crystal & space group & case & method & result \\
\hline
tetragonal Mn2Co4SiGe & P4/mmm, #123 & - & r²SCAN & electronic DOS in a window of about ±0.4 eV centered on the Fermi energy 0.312 states/eV per atom; spin polarization near the Fermi level 79.14 %; largest atomic spin magnetic moment 3.273 μ_B \\
tetragonal Sc4RuCo & I422, #97 & V_Co^0, cell size N_atoms = 24 & r²SCAN+rVV10 & electronic DOS in a window of about ±0.4 eV centered on the Fermi energy 1.002 states/eV per atom \\